RPBE predicts that grain-boundary diffusion of Ag along the Σ11 (113)[1-10] symmetric tilt boundary of fcc Rh (remark: the same calculation in r2SCAN missed its lab check) has a segregation energy from its most stable site in bulk Rh (negative if bound) of -0.34 eV.